Calculated properties

Within DFT-PBEsol, a barium tungsten oxide(001) slab in P2_1/m (7.3 Å thick) is found to have a computed Eg (direct) of 2.521 eV.